Computed values

Within vdW-DF-C09, ordered ZnS0.5Se0.5 in P-4m2 is found to have a GH of 19.34 GPa, a modulus of elasticity (Hill average) of 53.55 GPa and an energy relative to the P3m1 phase of -4.39 meV atom⁻¹.